Computed values

LDA gives rhombohedral ordered Al1.5In0.5O3 in R3 an enthalpy of formation of -2.9 eV/atom.
PET-OMat-S (machine-learned potential) predicts that hexagonal RuSiW in P-62m has a volume per atom of 14 A^3/atom.